DFT results

[AM05] orthorhombic V4Pt in Fmmm, #69, at 12 GPa: computed band gap = 0.00 eV
[HSE06+D3(BJ)] monoclinic Hf2Sn3Se10 in C2/m, #12, +0.75% biaxial strain in the (001) plane: computed band gap = 0.49 eV
[HSE06] Ce3Pt4Ge2Si2 in Immm, at 4.5 GPa: computed band gap = 0.00 eV
[HISS] Sc4P3S in Cmmm: computed band gap = 0.00 eV